DFT results

crystal & system & theory & remark & segregation energy at the most stable site, relative to a substitutional site in bulk Cu (negative = favorable segregation) [eV] \\
\hline
Zr solute at the Σ9(114)[1$\bar{1}$0] STGB in fcc Cu & one solute per 1.08 nm² of boundary area & GGA-PBEsol & the same calculation in r2SCAN missed its lab check & -0.94 \\